Computed values

Crystal, Space group, Functional, Mean density of states in a window of roughly ±0.4 eV centred on EF [states/eV per atom]
SnWTa2Se8, "P3m1, no. 156", rVV10, 0.523
SnGaRh6, "Cmmm, no. 65", WC, 1.024